{"formula": "AuNiPdSn", "sg": "P3m1", "case": "-1.2% biaxial strain in the (11-20) plane", "xc": "PET-MAD-S 1.6 (machine-learned potential)", "volume per atom [Å^3/atom]": 18.1}
{"formula": "SnAuIn3", "sg": "Cm, No. 8", "case": "-1.2% biaxial strain in the (001) plane", "xc": "PET-MAD-S 1.6 (machine-learned potential)", "volume per atom [Å^3/atom]": 24.4}